Simulation summary

compound, case, functional, remark, result
low-density amorphous InGaZnO₄ (5.53 g/cm³), "O atom (bonded to 1 In, 1 Ga and 2 Zn; 3.19 Å from the defect) at an O vacancy (charge 0; the missing O was bonded to 2 In and 1 Ga; nearest metals Ga at 1.8 Å, In at 1.8 Å, In at 2.7 Å, Ga at 2.9 Å and Zn at 3.3 Å)", r2SCAN, such values missed their lab check; a learned potential made the glass, NQCC C_Q for ¹⁷O -4.16 MHz; ηQ 0.43
"amorphous multicomponent oxide with In, Ga and Zn cations in a mole ratio of 1:1:2", "O atom (bonded to 2 Ga and 1 Zn at 1.91 to 1.95 Å), defect-free, quenched sample 6", r2SCAN, such values missed their lab check; a learned potential made the glass, NQCC C_Q for ¹⁷O 4.56 MHz; ηQ 0.67
"amorphous multicomponent oxide with In, Ga and Zn cations in a mole ratio of 2:1:3", "O atom (bonded to 2 In and 1 Zn at 1.92 to 2.06 Å), defect-free, quenched sample 1", LAK on r2SCAN geometries, such values missed their lab check; a learned potential made the glass, NQCC C_Q for ¹⁷O 4.73 MHz
am-Ga₂O₃, "O atom (bonded to 3 Ga; to 4 Ga without the defect; 2.02 Å from the defect) at an O vacancy (charge +2; the missing O was bonded to 3 Ga; nearest metals Ga at 2.2 Å, Ga at 2.3 Å, Ga at 2.7 Å, Ga at 3.3 Å and Ga at 3.8 Å)", LAK on r2SCAN geometries, such values missed their lab check; a learned potential made the glass, NQCC C_Q for ¹⁷O 4.32 MHz
amorphous In-Ga-Zn oxide (In:Ga:Zn = 2:1:2), "O atom (bonded to 2 Ga and 1 Zn; 3.67 Å from the defect) at an O vacancy (charge 0; the missing O was bonded to 1 In, 1 Ga and 1 Zn; nearest metals Ga at 1.6 Å, Zn at 1.6 Å, In at 2.0 Å, In at 3.5 Å and Ga at 3.6 Å)", LAK on r2SCAN geometries, such values missed their lab check; a learned potential made the glass, NQCC C_Q for ¹⁷O 4.12 MHz
amorphous In-Ga-O with In:Ga = 1:1, "O atom (bonded to 2 In and 2 Ga; 3.68 Å from the defect) at interstitial H (charge +1; as a hydroxyl; nearest metals Ga at 2.4 Å, Ga at 2.5 Å, In at 2.5 Å, In at 2.6 Å and Ga at 3.1 Å)", r2SCAN, "such values missed their lab check; a learned potential made the glass; the sign means little, as η is near 1", NQCC C_Q for ¹⁷O 2.45 MHz; ηQ 0.96
amorphous In-Ga-O with In:Ga = 3:1, "O atom (bonded to 2 In and 1 Ga; 3.97 Å from the defect) at an O vacancy (charge 0; the missing O was bonded to 3 In; nearest metals In at 1.7 Å, In at 2.0 Å, In at 2.1 Å, In at 3.7 Å and In at 3.7 Å)", LAK on r2SCAN geometries, such values missed their lab check; a learned potential made the glass; the structure isn't a minimum in HSE06; it may ionize in a larger cell, NQCC C_Q for ¹⁷O 5.53 MHz
amorphous In-Ga-Zn oxide (In:Ga:Zn = 1:4:1), "O atom (bonded to 2 Ga and 1 Zn; 2.87 Å from the defect) at an O vacancy holding one H (charge +1; as H on metal; the missing O was bonded to 3 Ga; nearest metals Ga at 1.8 Å, Ga at 2.3 Å, Ga at 2.8 Å, Ga at 3.0 Å and Ga at 3.1 Å)", r2SCAN, such values missed their lab check; a learned potential made the glass, NQCC C_Q for ¹⁷O 5.66 MHz; ηQ 0.26
amorphous Ga-Zn-O with Ga:Zn = 1:2, "O atom (bonded to 1 Ga and 2 Zn; 3.36 Å from the defect) at an O vacancy (charge +2; the missing O was bonded to 1 Ga and 2 Zn; nearest metals Zn at 2.5 Å, Zn at 2.5 Å, Ga at 2.9 Å, Ga at 3.1 Å and Ga at 3.4 Å)", r2SCAN, such values missed their lab check; a learned potential made the glass; includes a lasting rearrangement of the glass, NQCC C_Q for ¹⁷O 5.06 MHz; ηQ 0.12
"amorphous multicomponent oxide with In, Ga and Zn cations in a mole ratio of 1:2:1", "O atom (bonded to 1 In, 1 Ga and 2 Zn; 3.95 Å from the defect) at an O vacancy holding one H (charge -1; as H on metal; the missing O was bonded to 1 In, 1 Ga and 1 Zn; nearest metals Ga at 1.7 Å, In at 2.1 Å, Zn at 2.5 Å, Ga at 2.9 Å and Ga at 3.1 Å)", HSE06 on r2SCAN geometries, "such values missed their lab check; a learned potential made the glass; it may ionize in a larger cell; metals trap two of the electrons, and in HSE06 such forms are almost never as stable as charge +1", NQCC C_Q for ¹⁷O -2.03 MHz